- IrCuAl2 (P63mc), (10-10) surface, 3.6 Å film: GGA-PBEsol work function 4.56 eV
- full-Heusler MnCo2Si, (110) surface, 5.8 Å film: LDA work function 5.08 eV
- TiSi, (010) film, about 8 Å thick, with Hf for the outermost Ti: GGA-PBEsol work function 3.65 eV
- CdCuGe (Ima2), (010) surface, 9.5 Å film: GGA-PBEsol work function 4.12 eV
- Ag3Sb (Pmmn), (100) surface, 7.2 Å film: GGA-PBEsol work function 4.62 eV
- ordered Zr0.5Ti0.5Se1.5Te0.5 (Pm), sheet, 3 layers: LDA (remark: doubtful) work function 5.32 eV
- CoAl3 (R-3m), (11-20) surface, 7.0 Å film: GGA-PBEsol work function 4.22 eV
- BaAgO2, (001) film, about 9 Å thick (on the ordered crystal's own axes), with K for the outermost Ba: GGA-PBE work function 4.90 eV